Crystal	Symmetry	Method	Volume [Å³ per atom]
Pb6ZnTe7	#166	MACE-MPA-0 (machine-learned potential)	34